First-principles data

When SrPtCuZn (space group R3m) (+0.8% uniaxial strain along [1-100]) is calculated with DFT-PBEsol, the volume per atom is 21.0 Å^3/atom.
We ran DFT-HSE06 on Al2NiRu (space group I-4m2) and found that its D(E) averaged from about 0.2 eV below to about 0.2 eV above E_F is 0.484 states/eV per atom and its average Fermi velocity is 3.014 10⁵ m/s.